Calculated properties

When the reaction HfCpCl3 → C5H4Cl3Hf* + H* (by C-H scission; HfCpCl3 = trichloro(cyclopentadienyl)hafnium) on bare Mo(110) (1.12 nm² cell, gas at 10 Pa) is calculated with transition-state theory on optB88-vdW//r2SCAN+rVV10 (remark: r2SCAN+rVV10 missed its lab check on sticking probabilities; a lower path may exist; other bonds change too; with estimated vibrations), the base-10 logarithm of the reverse rate coefficient in s⁻¹ at 250 °C is 5.8 and the log10 of the probability of reaction per gas-surface collision at 250 °C is 0.0.

When the reaction O-H* + Hf(MeCp)2Me(OMe) → O-Hf(MeCp)2Me* + MeOH (Hf(MeCp)2Me(OMe) = methoxo(methyl)bis(methylcyclopentadienyl)hafnium) at a full inhibitor layer of (dimethylamino)trimethylsilane (bound by SiMe3(NMe2) + H* → SiC3H9* + C2H7N; 2.8 per nm²) on amorphous SiO2 with 4.1 OH/nm² (cell footprint 1.45 nm², gas pressure set to 10 Pa) is calculated with transition-state theory on ωB97M-V//r2SCAN+rVV10 (remark: not checked against measurements; a higher saddle may lie on the way; a spectator ligand has slipped on or left its metal; one patch of a glass that a learned potential made; the slab has a lower form; with estimated vibrations), the base-10 logarithm of the reverse rate coefficient in s⁻¹ at 250 °C is 11.8.

When the reaction N-H* + GeCl4 → N-GeCl3* + HCl on a-Si3N4 slab terminated by NH2 (4.3 nm⁻²) and NH (4.3 nm⁻²) (cell footprint 1.16 nm², gas pressure set to 10 Pa) is calculated with transition-state theory on r2SCAN+rVV10 (remark: this method missed its lab check on sticking probabilities; its edge-sharing tetrahedra may be unusually reactive; one patch of a glass that a learned potential made; the adsorbed by-product has given its proton to another atom; the slab has a lower form), the base-10 logarithm of the reverse rate coefficient in s⁻¹ at 250 °C is 11.1.

We ran transition-state theory on optB88-vdW//r2SCAN+rVV10 on the reaction CH3O3S* → CH3* + O3S* at a full inhibitor layer of methanesulfonic acid (bound by MeSO3H → CH3SO3* + ½ H2; 5.7 per nm²) on bare Ru(0001) (1.57 nm² cell) (remark: r2SCAN+rVV10 missed its lab check on layers' densities and losses; a product that is written as adsorbed lies loose; the products may lie far above their lowest places) and found that its base-10 logarithm of the reverse rate coefficient in s⁻¹ at 250 °C is 13.0.

When the reaction [CH3O3S]* + MoCl5 → Cl* + [CH3O3S]MoCl4 at a full inhibitor layer of methanesulfonic acid (bound by MeSO3H + OH* → CH3SO3* + H2O; 3.6 per nm²) on amorphous Al2O3 with 7.2 OH/nm² (cell footprint 1.11 nm², gas pressure set to 10 Pa) is calculated with transition-state theory on rev-vdW-DF2//r2SCAN+rVV10 (remark: not checked against measurements; from a constrained structure, not a true saddle; in the adsorbed product the ligand only bridges to the surface; one patch of a glass that a learned potential made; the slab has a lower form; the true top may be higher; with estimated vibrations), the base-10 logarithm of the reverse rate coefficient in s⁻¹ at 400 °C is 6.7.

We ran transition-state theory on rev-vdW-DF2//r2SCAN+rVV10 on the reaction Hf(NMe2)4 → C8H23HfN4* + H* (by C-H scission; Hf(NMe2)4 = tetrakis(dimethylamido)hafnium) at a full inhibitor layer of chlorotrimethylsilane (bound by SiMe3Cl → SiC3H9* + Cl*; 2.0 per nm²) on bare W(110) (1.48 nm² cell, gas at 10 Pa) (remark: not checked against measurements; a product has no bond to the surface, and might desorb; the inhibitors move aside, over an unknown barrier; with estimated vibrations) and found that its base-10 logarithm of the reverse rate coefficient in s⁻¹ at 250 °C is 10.1.

When the reaction C8H17S* → C8H17* + S* at a full inhibitor layer of 1-octanethiol (bound by OctSH → C8H17S* + ½ H2; 6.1 per nm²) on clean copper (111) surface (1.48 nm² periodic slab model) is calculated with transition-state theory on optB88-vdW//r2SCAN+rVV10 (remark: r2SCAN+rVV10 missed its lab check on layers' densities and losses; the products may lie far above their lowest places), the base-10 logarithm of the reverse rate coefficient in s⁻¹ at 250 °C is 12.0.

When the reaction Ru(tmm)(CO)3 → Ru(tmm)(CO)2* + CO* (Ru(tmm)(CO)3 = tricarbonyl(trimethylenemethane)ruthenium) at a full inhibitor layer of butanal (bound by butanal → C4H7O* + ½ H2; 5.6 per nm²) on bare TiN(100) slab (cell footprint 1.78 nm², gas pressure set to 10 Pa) is calculated with transition-state theory on rev-vdW-DF2//r2SCAN+rVV10 (remark: not checked against measurements; a higher saddle may lie on the way; from a constrained structure, not a true saddle; the inhibitors move aside, over an unknown barrier; with estimated vibrations), the base-10 logarithm of the reverse rate coefficient in s⁻¹ at 250 °C is -0.4.

When the reaction O-H* + Hf(NMe2)4 → O-Hf(NMe2)3* + HNMe2 (with further changes of bonds; Hf(NMe2)4 = tetrakis(dimethylamido)hafnium) on amorphous Si2N2O with 1.7 NH2, 3.4 OH and 3.4 NH per nm² (1.18 nm² cell, gas at 10 Pa) is calculated with transition-state theory on ωB97M-V//r2SCAN+rVV10 (remark: r2SCAN+rVV10 missed its lab check on sticking probabilities; its edge-sharing tetrahedra may be unusually reactive; one patch of a glass that a learned potential made; other bonds change too; the slab has a lower form; with estimated vibrations), the base-10 logarithm of the reverse rate coefficient in s⁻¹ at 250 °C is 4.9.

We ran transition-state theory on rev-vdW-DF2//r2SCAN+rVV10 on the reaction MoCl5 → MoCl4* + Cl* at a full inhibitor layer of (dimethylamino)trimethylsilane (bound by SiMe3(NMe2) → SiC3H9* + C2H6N*; 1.3 per nm²) on clean C54-TiSi2(001) (cell footprint 1.57 nm², gas pressure set to 10 Pa) (remark: not checked against measurements; from a constrained structure, not a true saddle; other bonds change too; the slab has a lower form; with estimated vibrations) and found that its base-10 logarithm of the reverse rate coefficient in s⁻¹ at 400 °C is 5.0.

When the reaction MoO2Cl2 → MoO2Cl* + Cl* at a full inhibitor layer of trimethoxy(propyl)silane (bound by Si(nPr)(OMe)3 + H* → SiC5H13O2* + CH4O; 2.5 per nm²) on amorphous HfO2 with 6.7 OH/nm² (cell footprint 1.19 nm², gas pressure set to 10 Pa) is calculated with transition-state theory on optB88-vdW//r2SCAN+rVV10 (remark: not checked against measurements; from a constrained structure, not a true saddle; in the adsorbed product the ligand only bridges to the surface; one patch of a glass that a learned potential made; the top may be a constrained point on the way into the layer; with estimated vibrations), the base-10 logarithm of the reverse rate coefficient in s⁻¹ at 400 °C is 5.6.

We ran transition-state theory on r2SCAN+rVV10 on the reaction Hf(NMe2)4 → C8H23HfN4* + H* (by C-H scission; Hf(NMe2)4 = tetrakis(dimethylamido)hafnium) at a full inhibitor layer of acetic acid (bound by AcOH → C2H3O2* + ½ H2; 6.8 per nm²), less one molecule per cell, on bare Co(0001) (1.47 nm² cell, gas at 10 Pa) (remark: not checked against measurements; a product has no bond to the surface, and might desorb; an unconfirmed saddle; with estimated vibrations) and found that its base-10 logarithm of the reverse rate coefficient in s⁻¹ at 250 °C is 9.0.

We ran transition-state theory on rev-vdW-DF2//r2SCAN+rVV10 on the reaction O-H* + Mo(PhEt)2 → O-Mo(PhEt)(PhEt·H)* (Mo(PhEt)2 = bis(ethylbenzene)molybdenum) on amorphous TiO2 with 4.1 OH per nm² (1.46 nm² cell, gas at 10 Pa) (remark: this method missed its lab check on sticking probabilities; a lower path may exist; a spin crossing wasn't calculated; a structure isn't fully relaxed; its electronic state is in doubt; one patch of a glass that a learned potential made; the path was followed in a higher electronic state) and found that its base-10 logarithm of the reverse rate coefficient in s⁻¹ at 250 °C is 3.5.

When the reaction O-H* + Mo(PhEt)2 → O-Mo(PhEt)(PhEt·H)* (Mo(PhEt)2 = bis(ethylbenzene)molybdenum) on amorphous Ta2O5 with 4.7 OH/nm² (cell footprint 1.27 nm², gas pressure set to 10 Pa) is calculated with transition-state theory on rev-vdW-DF2//r2SCAN+rVV10 (remark: this method missed its lab check on sticking probabilities; a lower path may exist; crowded by its periodic images; one patch of a glass that a learned potential made; the path runs on past a lower product; the slab has a lower form), the base-10 logarithm of the reverse rate coefficient in s⁻¹ at 250 °C is 7.1.

We ran transition-state theory on rev-vdW-DF2//r2SCAN+rVV10 on the reaction MoO2Cl2 → MoO2Cl* + Cl* on Co native oxide surface model: wurtzite CoO(0001), 5.7 OH/nm², all bridging (cell footprint 1.40 nm², gas pressure set to 10 Pa) (remark: this method missed its lab check on sticking probabilities; other bonds change too; this method nearly closes the oxide's gap) and found that its base-10 logarithm of the reverse rate coefficient in s⁻¹ at 250 °C is 6.0.